Computed values

1. LiHf2PTe2 [P-3m1]: r²SCAN ΔE_f -1.19 eV atom⁻¹